Computed values

Formula & Symmetry & Case & Method & Remark & Result \\
\hline
cubic NiSi$_2$ & Fm$\bar{3}$m & F trapped at a vacancy of Si, F with 1 Si and 1 Ni neighbors, including Si vacancy formation, chemical potentials from gaseous F$_2$ for F and the pure element for Si & PBEsol on rescaled r²SCAN geometries & not checked against measurements & solution energy E$_{sol}$ excluding zero-point energy -0.65 eV; dissolution energy with r2SCAN zero-point correction -0.62 eV \\
amorphous InGaO_x (In/Ga = 1/2) & - & O atom (bonded to 1 In and 2 Ga at 1.82 to 2.03 Å), no defects, quench #8 & r²SCAN with semicore states & such values missed their lab check; a learned potential made the glass & oxygen-17 quadrupolar coupling C_Q 5.42 MHz \\
CH$_3$CNHCH* → CH$_3$CNCH* + H* on Co/Si-terminated CoSi$_2$(110) & - & - & RPBE//rev-vdW-DF2 & - & activation barrier relative to the adsorbed reactant 1.34 eV \\
amorphous InGaO_x (In/Ga = 2/1) & - & In atom (bonded to 5 O; 2.72 Å from the defect) at an O vacancy (charge 0; the missing O was bonded to 4 In; nearest metals In at 1.8 Å, In at 2.1 Å, In at 2.3 Å, In at 2.7 Å and Ga at 3.7 Å) & LAK on r²SCAN geometries & such values missed their lab check, which had only other elements; a learned potential made the glass & ¹¹⁵In quadrupolar coupling constant C_Q -382 MHz \\
amorphous Sc2O3 & - & reaction Sc-O + HF → Sc-F + H-O of one molecule with one Sc-O bond, at one 2.45 Å bond picked as typical, with the attacked Sc bonded to 7 O, and the leaving O to 5 Sc at angles of 89°, 89°, 92° and 155° to the bond, in the product & r²SCAN+rVV10 & a learned potential made the glass; other bonds change too; the molecule falls apart with no barrier; the attacked bond doesn't fully break & d(Sc–O) between the attacked and leaving atoms 2.81 Å; interatomic distance from the attacked Sc center to the F of the reacting molecule 2.34 Å; interatomic distance between the reacting molecule's F and the migrating H 1.64 Å; O(leaving)–H(transferred) distance 0.98 Å \\
tetragonal HfO$_4$Si & I4$_1$/amd & $\mathrm{P_{Si}}$–$\mathrm{B_{Si}}$ pair, charge -1, spin 1/2, about C1 symmetry, nucleus: P with 4 O at 1.60 to 1.68 Å, part of the defect and with the most spin & DD-PBE0 on HSE06 geometries & this charge is never the stable one; the isotropic part lacks core polarization & ³¹P isotropic hyperfine interaction a$_{iso}$ 2955 MHz; ³¹P anisotropic hyperfine coupling constant b (A∥ = a + 2b) 132 MHz \\
O transfer from adsorbed O$_3$ to the surface, leaving adsorbed O$_2$, on Rh(211) already bearing 1.7 MeCp ligands per square nanometer & - & 1.78 nm² of surface per periodic cell & harmonic transition-state theory on optB88-vdW//rev-vdW-DF2 & the same calculation in rev-vdW-DF2 missed its lab check on clean surfaces' barriers; an adsorbed state may be short-lived; it may split as it lands; the layer has a lower arrangement that the search missed; no saddle was found on the path & log10 of the forward rate constant in s⁻¹ at 200 °C 12.2; log10 of the forward rate constant in s⁻¹ at 300 °C 12.4; log10 of the forward rate constant in s⁻¹ at 400 °C 12.6 \\
AlClF* → AlF* + Cl* on Al/Ru-terminated RuAl(110) & - & - & rev-vdW-DF2 & this method puts whole depositions too far uphill & ΔE of reaction with adsorbates at infinite separation -0.16 eV \\
held-flat layered hexagonal Al$_{0.75}$Sc$_{0.25}$N with 2.08% cation vacancies and 2.08% N vacancies, mutually compensating & - & cell and ions relaxed to zero stress, single Al$_{35}$Sc$_{12}$N$_{47}$ SQS cell & r²SCAN+rVV10 & not checked against measurements & energy difference from the wurtzite phase, E − E$_{wurtzite}$ 82.9 meV per formula unit \\
amorphous multicomponent oxide with In, Ga and Zn cations in a mole ratio of 4:1:1 & - & 10 O atoms (those within 4 Å of the defect) at an O vacancy (charge +2; the missing O was bonded to 2 In and 1 Zn; nearest metals In at 2.3 Å, Zn at 2.4 Å, In at 2.6 Å, Zn at 2.9 Å and In at 3.1 Å) & r²SCAN & not checked against measurements; a learned potential made the glass; without the cell's charged background, about 0.2 eV higher per unit of positive charge & mean O 1s binding energy shift in the initial-state approximation, relative to the same atoms without the defect 0.27 eV \\
hexagonal MoP & P$\bar{6}$m2 & $\mathrm{Ni_{P}}$ defect & PBEsol on r²SCAN geometries & not checked against measurements & Ni impurity formation energy, referenced to bulk Ni and bulk P 2.61 eV \\
diamond (C) & - & $\mathrm{Cd_{C}}$ defect, spin magnetic moments of 2 and 1 μB in charge states 0 and -1, respectively & DD-r²SCAN & - & configuration coordinate displacement ΔQ for the 0/-1 transition 0.62 amu^½ Å; maximum ionic displacement between the 0 and -1 charge states 0.04 Å \\